Simulation summary

| compound | space group | case | method | remark | energy of substitution [eV] |
|---|---|---|---|---|---|
| CoAlGe | P4/nmm, #129 | lead replacing germanium (PbGe), 1 in every 8 substituted | r²SCAN+rVV10 | - | 1.51 |
| SrYCuS3 | Cmcm | Cd substituting for Y, 1 in 6 | r²SCAN+rVV10+SOC | - | 5.53 |
| L10 AuCu | P4/mmm, #123 | vanadium replacing copper, 1 in every 16 substituted | MACE-MPA-0 (machine-learned potential) | - | 0.62 |
| D019 Ti3In | P63/mmc, #194 | tantalum replacing indium (TaIn), 1 in every 6 substituted | vdW-DF | doubtful: it includes the strain energy of another functional's geometry | 0.56 |
| cubic BaFeO3 | Pm-3m | B substituting for O, 1 in 24 | r²SCAN+rVV10 | doubtful: it includes the strain energy of another functional's geometry | -1.88 |
| TiMoSSe3 | P-6m2, #187 | antimony replacing titanium (SbTi), 1 in every 6 substituted | rev-vdW-DF2 | - | 4.02 |
| MgHfNiCu | F-43m, #216 | manganese replacing copper (MnCu), 1 in every 8 substituted | r2SCAN | - | 0.99 |
| Ti4MoRu3 | P4/mmm, #123 | niobium replacing titanium (NbTi) (next to 8 Ru), 1 in every 16 substituted | PBEsol | - | 0.79 |